Ag5In [#155] was studied in DFT-HSE06, where its formation energy equals -0.1 eV/atom.